rev-vdW-DF2 run on pristine Si(001)(2×1), band of the twist of BH2 bonded to two Ge (one mode per cell) at the reacting site after the step BH3(g) → BH2* + H* (at the two atoms of one dimer (bare Ge and bare Ge)), lateral cell size 2.4 nm² (remark: not checked against measurements; the product may have lower forms) finished: infrared band strength per cell for out-of-plane polarisation = 0.0 km/mol
DFT-PBEsol run on OH-terminated amorphous SiO2 (4.1 OH nm⁻²), band of the bend of SiH bonded to two Cl and O (mixed with the skeletal bend at SiH bonded to two Cl and O; the higher in wavenumber of 2 such; one mode per cell) at the reacting site before the step O-SiHCl2* + H2O → O-SiHCl(OH)* + HCl (earlier: SiHCl3 binds at O-H and loses Cl as HCl), lateral cell size 1.5 nm² (remark: not checked against measurements; one small patch, and a learned potential made the glass; rough, from few k-points) finished: per-cell infrared absorption intensity summed over x and y in the surface plane = 190 km/mol
rev-vdW-DF2 run on hydroxylated α-Al2O3(0001) with a bridging OH density of 15.3 nm⁻², band of the Mo-F stretch of F bonded to Mo (one mode per cell) at the reacting site after the step O-MoF5* + H2O → O-MoF4(OH)* + HF (earlier: MoF6 binds at O-H and loses F as HF), lateral cell size 1.4 nm² (remark: not checked against measurements; the product may have lower forms) finished: infrared band strength per cell for out-of-plane polarisation = 13 km/mol
rev-vdW-DF2 run on hydroxylated (-111) face of monoclinic-phase HfO2 with singly coordinated OH at 2.3 nm⁻² and bridging OH at 2.3 nm⁻², band of the O-H stretch of hydrogen-bonded OH bonded to two Hf (the highest in wavenumber of 3 such; one mode per cell) at the reacting site after the step (O)2HfCl2* + H2O → (O)2HfCl(OH)* + HCl (earlier: HfCl4 binds at O-H and loses Cl as HCl, then the grafted group loses Cl as HCl to another O-H), lateral cell size 1.3 nm² (remark: not checked against measurements; the product may have lower forms) finished: infrared band strength per cell for out-of-plane polarisation = 16 km/mol